| Formula | Symmetry | System | Theory | Remark | Result |
|---|---|---|---|---|---|
| HfO2 | Pca21 | Ta on Hf's site next to Y on Hf's site, charge +1, spin 1/2, about C1 symmetry, nucleus: Ta with 7 O at 1.92 to 2.25 Å, part of the defect, 4.84 Å from the atom with the most spin | HSE06 | transition-metal guests' couplings missed their lab check; the PAW potential made test molecules' isotropic parts too large; the electron may be partly the host's own; the isotropic part lacks core polarization; in a test radical the isotropic part was over 25% off the all-electron value | tantalum-181 hyperfine A-tensor principal value closest to zero 0.08 MHz; intermediate-magnitude principal value of the ¹⁸¹Ta hyperfine coupling tensor 0.20 MHz; ¹⁸¹Ta hyperfine tensor principal value of largest magnitude 0.61 MHz |
| SiO2(101) (α-cristobalite, 4.9 single silanols/nm²) | - | band of the Ru-C stretch of CH bonded to two C and Ru (one mode per cell) at the reacting site before the step O-Ru(C5H5)* + HCOOH → O-Ru(O2CH)* + CpH (earlier: RuCp2 binds at O-H and loses Cp as CpH), 1.6 nm² cell | rev-vdW-DF2 | - | average length of the stretching bonds 2.093 Å |